Calculated properties

Formula & System & Functional & Remark & Result \\
\hline
interstitial O near the interface of amorphous Al2O3 on amorphous In3GaZn2O8 & 2.8 Å into the amorphous In3GaZn2O8 from interface 1, bonded to 1 In + 1 O + 1 Zn at charge +2, bonded to 1 Al + 2 In + 1 Zn at charge -2 & HISS & one site in one model; not converged with the cell's size; its depth differs with its charge; the same calculation in HSE06 missed its lab check & disproportionation energy U_eff for 2 D^q → D^(q+1) + D^(q−1), q = 0 1.12 eV; disproportionation energy U_eff for 2 D^q → D^(q+1) + D^(q−1), q = -1 -1.74 eV \\
a-InGaZnO (In:Ga:Zn = 5:1:6) & O atom (bonded to 2 In and 1 Zn; 2.92 Å from the defect) at an O vacancy (charge +2; the missing O was bonded to 2 In and 1 Ga; nearest metals Ga at 1.8 Å, In at 2.4 Å, In at 2.6 Å, Zn at 3.2 Å and In at 3.5 Å) & r²SCAN & not checked against measurements; a learned potential made the glass; without the cell's charged background, about 0.2 eV higher per unit of positive charge; with the core hole its sign may differ & initial-state O 1s binding energy relative to the average for oxygen in the defect-free film 0.05 eV; initial-state chemical shift of the O 1s XPS binding energy from the same atom's defect-free value 0.26 eV \\